Compound & Space group & Case & Method & Remark & Result \\
\hline
fourth transition state in the aqueous cleavage of the Si-O bond of SiF3-OAl(OH)2(H2O) (a cluster model of a silicate of Al) by F⁻ & - & 3 further explicit waters, etchant at 1 mol/L, associative path; at this point: H transfer & ωB97M-V/SMD//B3LYP-D4 & - & Si-O WBO (bond to leaving group) 0.43; IAO atomic charge at the Si centre 1.99 e; leaving O atom charge (IAO) -0.86 e \\
structurally distorted (100)-oriented cubic TaN with a bare surface & - & surface Ta atom (bonded to 5 N, and to 2 C of the adsorbate; 0.6 Å below the adsorbate-free surface's top heavy atom) beside intact adsorbed thiophene, surface coverage 0.65 nm⁻² & r²SCAN ΔSCF on r²SCAN+rVV10 geometries & its lab check passed, but had no case like this; the thin slab distorts; the surface is metastable, as it has a lower form; the slab is probably too thin, so it may be 0.4 eV off & Ta 4f7/2 binding energy shift relative to the substrate peak -0.09 eV; initial-state contribution to the Ta 4f7/2 core-level shift relative to the substrate peak -0.16 eV; final-state term of ΔE$_{B}$(Ta 4f7/2) relative to the substrate peak 0.07 eV \\
V_O defect in the vicinity of the interface between HfO$_{2}$/SiO$_{2}$ and Si$_{0.75}$Ge$_{0.25}$(001) coherently strained to Si & - & 0.3 Å into the Si0.75Ge0.25 from interface 1, the upper (001) face of Si0.75Ge0.25 against SiO2, total charge 0, reaction: Si-Si + H2S → Si-SH + H-Si & r²SCAN+rVV10 & one path at one site in one model; an end point may not be fully relaxed; not checked against measurements & initial-state energy relative to the isolated neutral site and gas-phase H$_{2}$S -1.31 eV \\
(111) face of bare aluminum & - & ordered monolayer of the thiol C11H24OS (R-SH → RS* + ½ H2, R = 11-hydroxyundecyl), 1-molecule cell, 3.63 molecules/nm² & r²SCAN+rVV10 on rev-vdW-DF2 geometries & this kind of calculation missed its lab check; such changes were mostly too negative; a thicker slab binds a little more weakly & ΔWF upon coating -1.36 eV \\
excess Y atom dissolved in fluorosilicate glass (SiOF) at 7% F & - & net charge +1, Fermi energy at midgap, cell average over ground-state sites & r²SCAN+rVV10 on r²SCAN geometries & not checked against measurements; the glass is a bond-switching model & solution energy with respect to elemental bulk Y -1.48 eV; insertion energy relative to an isolated Y atom -5.82 eV \\
Nb$_{2}$N & P$\bar{3}$1m, No. 162 & Be diffusion by exchange with a vacancy, on the Nb sublattice, in a pair with one Nb vacancy & r2SCAN & - & net Bader charge of the Be atom in the transition state 1.19 e; magnetic moment of Be at the transition state 0 μ_B; relaxation volume at the saddle point -7.4 Å³; closest Be-N contact in the saddle-point configuration 1.74 Å \\
aqueous conversion of [Mn(SO4)(OH)(H2O)4]⁻ (distorted octahedral, sextet, ligand bound by 1 sulfuryl O) to [Mn(SO4)(OH)(H2O)3]⁻ (trigonal bipyramidal, sextet, ligand bound by 1 sulfuryl O) & - & balanced by liquid water; ligand, in any protonation state: sulfate & r²SCAN-D4/SMD//B3LYP-D4 with no outer waters & not checked against measurements & ΔG°(25 °C) -5.3 kJ mol⁻¹ \\
vacancy-compensated Ca-doped Pca2₁ Hf$_{0.5}$Zr$_{0.5}$O$_{2}$, Ca on 6.25% of cation sites and vacancies on 3.12% of O sites & - & uniform cation-plane-crossing switching path through Pbcm (oxygen crosses), (001) film, ε$_{biax}$ = -2%, one quasirandom Hf$_{15}$Zr$_{15}$Ca$_{2}$O$_{62}$ cell & r²SCAN+rVV10 & this method missed its lab check; real films switch at far lower fields & intrinsic switching field from the maximum slope of the energy path, forward 19.7 MV/cm; ideal coercive field from the steepest point of the switching energy profile, backward 19.5 MV/cm \\
pristine monoclinic WO$_{3}$(001) & - & etch step CCl4(g) → CCl3 (near the surface, with no covalent bond to it) + Cl (on 1 W), where the CCl3 is held as a cation (CCl4 breaking its C-Cl bond), periodic surface cell, 1.08 nm² in area & rev-vdW-DF2//r²SCAN+rVV10 & not checked against measurements & E$_{ads}$ of the reactant prior to reaction (more negative = stronger binding) -0.40 eV; reaction energy relative to the separated reactants 0.39 eV \\
CO on a free-standing MoSe$_{2}$ monolayer & - & adsorbed as the whole molecule, 0.66 per square nanometre & rev-vdW-DF2//r²SCAN+rVV10 & not checked against measurements & adsorption energy, negative when adsorption is favourable -0.10 eV \\
InGaZnO$_{4}$ & P2/m, No. 10 & F–F complex ($\mathrm{F_{i}}$–$\mathrm{F_{O}}$), ordered cations, at the O site with nearest neighbours 2 Ga + 2 Zn (d$_{avg}$ = 1.99 Å), spin moment 1 μB in the +1 charge state and 0 μB in the 0 charge state & HSE06 & such barriers missed their lab check, and real ones can be far lower & height of the crossing point above the initial-state minimum in the configuration coordinate diagram, electron capture at q = +1 0.12 eV \\
F-43m ZnSe with [Al_Zn] = 1.4×10²¹ cm⁻³ (6.25% of Zn sites) & - & regularly spaced neutral dopants, constrained to the pristine r2SCAN cell, no SO coupling & TASK on r²SCAN geometries & not checked against measurements; the sampled k-points may miss some valleys & Fermi energy measured from the bottom of the conduction band 1.192 eV \\
hexagonal La$_{2}$O$_{3}$ & - & H–vacancy complex ($\mathrm{H_{i}}$–$\mathrm{V_{O}}$), charge -3, spin 1, on the O site with 4 La at a mean 2.39 Å, about C3v symmetry, nucleus: La with 7 O at 2.36 to 2.87 Å and 1 H at 2.38 Å, 3.76 Å from the atom with the most spin & r²SCAN on HSE06 geometries & not fully relaxed & spin-up minus spin-down electron count in the atom's Voronoi cell 0.000 electrons \\
alpha-Al$_{2}$O$_{3}$ & R$\bar{3}$c, No. 167 & Al-site Ta ($\mathrm{Ta_{Al}}$), total spin moment of 0 μB in the +2 charge state and 1 μB in the +1 charge state & HSE06 & - & trap level E$_{t}$ − E$_{v}$ (2+/+) 4.42 eV; trap depth E$_{c}$ − E$_{t}$ (2+/+) 3.69 eV \\
Ni2Al3 & P-3m1 & Re migration by the vacancy mechanism, on Ni's site, paired with a vacancy of Ni & optB86b-vdW on r²SCAN geometries & not checked against measurements; activation energies built on it missed their lab check & migration barrier within the (001) plane 2.47 eV; upper limit on the migration energy for diffusion in all three dimensions 2.54 eV; E$_{saddle}$,max (solute hops) − E$_{min}$ (solute–vacancy pair) 2.47 eV \\
free-standing (100) slab of tetragonal (P42/nmc) Hf$_{0.5}$Zr$_{0.5}$O$_{2}$ with 8 cation layers & - & planes indexed in a 3.6 × 3.6 × 5.2 Å lattice, alternating hafnium and zirconium planes, oxygen adatoms bound as peroxide at 3 per 37 Å² on each face & r²SCAN+rVV10 & not checked against measurements; it may have no barrier to the lower form; only metastable & vertical distance from cation layer 7 to cation layer 8, counted from the face where the vacuum level is higher 1.739 Å \\